First-principles data

Cs2KRbSeS (I212121) by PBEsol => directionally averaged hole effective mass (harmonic mean) 2.060 m_0, Voigt–Reuss–Hill shear modulus 5.63 GPa, Young's modulus (Voigt–Reuss–Hill average) 15.10 GPa, maximum phonon frequency at Γ (simulation cell) 155.6 cm-1, mixing energy relative to Cs2KRbS2 and Cs2KRbSe2 in the P-4m2 structure 2.024 meV atom⁻¹, ν_VRH 0.340
GaAlSe2 (gallium aluminum selenide) (P-6m2) by LDA => directionally averaged hole effective mass (harmonic mean) 0.287 m_0, Voigt–Reuss–Hill shear modulus 19.23 GPa, Young's modulus (Voigt–Reuss–Hill average) 47.94 GPa, elastic constant C11 99.64 GPa, elastic constant C12 27.83 GPa
CsCdP (cesium cadmium phosphide) (P4/nmm) by r2SCAN (remark: doubtful) => directionally averaged hole effective mass (harmonic mean) 0.550 m_0
BiY3Se6 (bismuth yttrium selenide) (Pm) by r2SCAN+D3(BJ) (remark: doubtful) => directionally averaged hole effective mass (harmonic mean) 1.078 m_0